{"compound": "amorphous In-Ga-Zn-O (In:Ga:Zn = 2:1:1)", "system": "O atom (bonded to 1 In, 1 Ga and 2 Zn; 3.03 Å from the defect) at an O vacancy holding one H (charge -1; as H on metal; the missing O was bonded to 3 In and 1 Zn; nearest metals Zn at 1.8 Å, In at 2.2 Å, In at 2.7 Å, In at 2.8 Å and In at 3.4 Å)", "method": "r²SCAN", "remark": "such values missed their lab check; a learned potential made the glass; it may ionize in a larger cell; metals trap two of the electrons, and in HSE06 such forms are almost never as stable as charge +1", "¹⁷O NMR quadrupolar coupling parameter C_Q [MHz]": 2.53, "asymmetry η_Q of the quadrupole coupling tensor": 0.43}
{"compound": "a-InGaZnO4 obtained at a quenching rate of 3 K ps⁻¹", "system": "O atom (bonded to 1 In and 2 Ga; to 2 In and 2 Ga without the defect; 3.35 Å from the defect) at an O vacancy (charge +2; the missing O was bonded to 3 Ga; nearest metals Ga at 1.7 Å, Ga at 2.1 Å, Ga at 2.7 Å, Ga at 2.7 Å and In at 3.3 Å)", "method": "r²SCAN", "remark": "such values missed their lab check; a learned potential made the glass; includes a lasting rearrangement of the glass", "¹⁷O NMR quadrupolar coupling parameter C_Q [MHz]": 3.45, "asymmetry η_Q of the quadrupole coupling tensor": 0.25}
{"compound": "a-InZnO (In:Zn = 2:1)", "system": "O atom (bonded to 3 In and 1 Zn; 3.47 Å from the defect) at an O vacancy holding two H (charge +2; as one H on metal and a hydroxyl; the missing O was bonded to 2 In and 2 Zn; nearest metals In at 2.0 Å, Zn at 2.1 Å, In at 2.7 Å, Zn at 3.3 Å and Zn at 3.4 Å)", "method": "HSE06 on r²SCAN geometries", "remark": "such values missed their lab check; a learned potential made the glass", "¹⁷O NMR quadrupolar coupling parameter C_Q [MHz]": -2.00}
{"compound": "amorphous In-Ga-Zn-O (In:Ga:Zn = 2:1:2)", "system": "O atom (bonded to 3 In at 2.02 to 2.18 Å), defect-free, melt-quenched sample 3", "method": "r²SCAN with semicore states", "remark": "such values missed their lab check; a learned potential made the glass", "¹⁷O NMR quadrupolar coupling parameter C_Q [MHz]": 5.49}
{"compound": "amorphous In-Ga oxide (In:Ga = 1:1)", "system": "O atom (bonded to 1 In and 2 Ga; 3.02 Å from the defect) at an O vacancy (charge 0; the missing O was bonded to 3 Ga; nearest metals Ga at 1.5 Å, Ga at 1.7 Å, Ga at 2.5 Å, In at 3.0 Å and Ga at 3.3 Å)", "method": "LAK on r²SCAN geometries", "remark": "such values missed their lab check; a learned potential made the glass", "¹⁷O NMR quadrupolar coupling parameter C_Q [MHz]": 5.54}
{"compound": "In2O3 (amorphous)", "system": "O atom (bonded to 5 In at 2.17 to 2.53 Å), defect-free, melt-quenched sample 4", "method": "LAK on r²SCAN geometries", "remark": "such values missed their lab check; a learned potential made the glass", "¹⁷O NMR quadrupolar coupling parameter C_Q [MHz]": 2.02}
{"compound": "amorphous In-Ga-Zn-O (In:Ga:Zn = 2:3:1)", "system": "O atom (bonded to 1 In and 2 Ga; 2.84 Å from the defect) at interstitial H (charge -1; as H on metal; nearest metals Ga at 1.8 Å, In at 2.0 Å, Ga at 2.8 Å, Ga at 3.0 Å and Ga at 3.2 Å)", "method": "r²SCAN", "remark": "such values missed their lab check; a learned potential made the glass; usually not the lowest form at this charge", "¹⁷O NMR quadrupolar coupling parameter C_Q [MHz]": 4.64, "asymmetry η_Q of the quadrupole coupling tensor": 0.29}
{"compound": "amorphous In-Ga oxide (In:Ga = 1:5)", "system": "O atom (bonded to 4 Ga at 1.88 to 2.30 Å), defect-free, quenched sample 1", "method": "r²SCAN with semicore states", "remark": "such values missed their lab check; a learned potential made the glass", "¹⁷O NMR quadrupolar coupling parameter C_Q [MHz]": -4.07}
{"compound": "amorphous In-Ga-Zn-O (In:Ga:Zn = 10:1:1)", "system": "O atom (bonded to 2 In and 1 Ga; 3.78 Å from the defect) at an O vacancy holding two H (charge +2; as one H on metal and a hydroxyl; the missing O was bonded to 3 In and 1 Zn; nearest metals In at 1.9 Å, In at 2.3 Å, Zn at 2.6 Å, In at 2.8 Å and In at 3.4 Å)", "method": "LAK on r²SCAN geometries", "remark": "such values missed their lab check; a learned potential made the glass", "¹⁷O NMR quadrupolar coupling parameter C_Q [MHz]": 4.38}
{"compound": "amorphous In-Ga-Zn oxide (In:Ga:Zn = 3:1:1)", "system": "O atom (bonded to 3 In at 2.07 to 2.13 Å), defect-free, quenched sample 1", "method": "HSE06 on r²SCAN geometries", "remark": "such values missed their lab check; a learned potential made the glass", "¹⁷O NMR quadrupolar coupling parameter C_Q [MHz]": -3.84}
{"compound": "amorphous In-Ga-Zn-O (In:Ga:Zn = 3:2:1)", "system": "O atom (bonded to 3 In and 1 Ga; 3.84 Å from the defect) at interstitial H (charge -1; as H on metal; nearest metals Ga at 1.6 Å, In at 2.5 Å, In at 2.7 Å, Ga at 3.2 Å and Ga at 3.3 Å)", "method": "LAK on r²SCAN geometries", "remark": "such values missed their lab check; a learned potential made the glass; usually not the lowest form at this charge; includes a lasting rearrangement of the glass", "¹⁷O NMR quadrupolar coupling parameter C_Q [MHz]": -2.26}
{"compound": "a-InGaO (In:Ga = 3:1)", "system": "O atom (bonded to 2 In and 2 Ga; 3.53 Å from the defect) at interstitial H (charge -1; as a hydroxyl; nearest metals In at 2.4 Å, In at 2.5 Å, In at 2.6 Å, Ga at 2.9 Å and In at 2.9 Å)", "method": "LAK on r²SCAN geometries", "remark": "such values missed their lab check; a learned potential made the glass; it may ionize in a larger cell; metals trap two of the electrons, and in HSE06 such forms are almost never as stable as charge +1", "¹⁷O NMR quadrupolar coupling parameter C_Q [MHz]": -3.44}
{"compound": "amorphous In-Ga-Zn-O (In:Ga:Zn = 3:1:2)", "system": "O atom (bonded to 2 In and 2 Zn; 2.83 Å from the defect) at an O vacancy holding one H (charge +1; as H on metal; the missing O was bonded to 3 In; nearest metals In at 2.1 Å, In at 2.2 Å, In at 2.6 Å, Zn at 3.3 Å and Zn at 3.5 Å)", "method": "r²SCAN", "remark": "such values missed their lab check; a learned potential made the glass", "¹⁷O NMR quadrupolar coupling parameter C_Q [MHz]": -2.57, "asymmetry η_Q of the quadrupole coupling tensor": 0.70}
{"compound": "amorphous In-Ga-Zn-O (In:Ga:Zn = 1:4:1)", "system": "O atom (bonded to 3 Ga; 3.18 Å from the defect) at an O vacancy holding two H (charge +2; as one H on metal and a hydroxyl; the missing O was bonded to 1 In and 2 Ga; nearest metals Ga at 1.6 Å, Ga at 2.0 Å, In at 2.6 Å, Ga at 3.2 Å and Ga at 3.3 Å)", "method": "HSE06 on r²SCAN geometries", "remark": "such values missed their lab check; a learned potential made the glass", "¹⁷O NMR quadrupolar coupling parameter C_Q [MHz]": 5.32}
{"compound": "amorphous In-Ga-Zn-O (In:Ga:Zn = 1:1:4)", "system": "O atom (bonded to 1 In, 1 Ga and 1 Zn at 1.86 to 2.09 Å), defect-free, melt-quenched sample 2", "method": "r²SCAN with semicore states", "remark": "such values missed their lab check; a learned potential made the glass", "¹⁷O NMR quadrupolar coupling parameter C_Q [MHz]": -3.87}
{"compound": "amorphous Ga-Zn oxide (Ga:Zn = 1:1)", "system": "O atom (bonded to 2 Ga and 2 Zn; 2.75 Å from the defect) at interstitial H (charge -1; as H on metal; nearest metals Zn at 1.6 Å, Ga at 2.6 Å, Zn at 2.6 Å, Zn at 3.0 Å and Ga at 3.1 Å)", "method": "r²SCAN", "remark": "such values missed their lab check; a learned potential made the glass; usually not the lowest form at this charge", "¹⁷O NMR quadrupolar coupling parameter C_Q [MHz]": -3.63, "asymmetry η_Q of the quadrupole coupling tensor": 0.30}